DFT results

CdAlSbTe in R3m was studied in HSE06, where its cell volume per atom equals 32.0 A^3/atom.
Within r2SCAN, LiV2N3 in P63/mcm is found to have a cell volume per atom of 8.3 A^3/atom.
Within r2SCAN, CaMg4Au in Pmma, no. 51 is found to have a cell volume per atom of 23.9 A^3/atom.
Within r2SCAN, C15 SrPt2 is found to have a cell volume per atom of 19.9 A^3/atom.